{"compound": "cubic PbZrO3", "space_group": "Pm-3m", "method": "GGA-PBEsol", "formation energy from the elements [eV/atom]": -2.50}